{"formula": "InSiSe", "sg": "R-3m", "xc": "r²SCAN+rVV10", "occupied Se 4p band center relative to the valence band maximum [eV]": -3.00}
{"formula": "BaAgNbSe4", "sg": "P21/m", "xc": "r²SCAN+rVV10", "occupied Se 4p band center relative to the valence band maximum [eV]": -2.24}